First-principles data

At the optB86b-vdW level, calcium molybdenum oxide [P4/nbm] shows a formation energy from the elements of -2.7 eV atom⁻¹. As measured, CaMoO4 (I41/a) has a formation enthalpy of -2.691 eV/atom (298 K).